{"formula": "Mg2CuZnO4", "sg": "Pmm2", "xc": "r2SCAN+rVV10", "density of states within about 0.2 eV of the Fermi level [states/eV per atom]": 0.095}
{"formula": "Heusler FeCo2Ga", "xc": "r2SCAN+SOC", "density of states within about 0.2 eV of the Fermi level [states/eV per atom]": 0.402, "largest spin moment on one atom [μB]": 2.926, "largest orbital moment on one atom, in size [μB]": 0.041}